{"compound": "Si dangling bond back-bonded to three O atoms near the interface of SiO2 on the polar (0001) and (000-1) faces of 4H-SiC", "system": "4.6 Å into the amorphous SiO2 from interface 1, the Si face, (0001), of 4H-SiC against SiO2, total charge 0, reaction: Si-H + H′2 → Si-H′ + HH′", "method": "HSE06", "remark": "one path at one site in one model; this method missed its lab check", "forward barrier [eV]": 2.85, "reverse barrier [eV]": 2.83, "reaction energy (final less initial state) [eV]": 0.02}
{"compound": "threefold-coordinated Si with a dangling bond and three Si neighbours near the interface of SiO2 with Si0.75Ge0.25(001) pseudomorphically strained to Si", "system": "0.8 Å into the Si0.75Ge0.25 from interface 2, total charge 0, reaction: Si• + NH3 → Si-NH2 + H", "method": "HISS", "remark": "one path at one site in one model; the bonds that change differ from those named; the released atom ends up bonded, not free; not checked against measurements", "forward barrier [eV]": 1.87}
{"compound": "a Si dangling bond (backed by three O) near the interface of SiO2 on Si(110) (model 2)", "system": "3.5 Å into the amorphous SiO2 from interface 1, total charge 0, reaction: Si• + H2 → Si-H + H", "method": "HISS", "remark": "one path at one site in one model; the same calculation in HSE06 missed its lab check", "forward barrier [eV]": 0.63, "reverse barrier [eV]": 0.33, "reaction energy (final less initial state) [eV]": 0.30}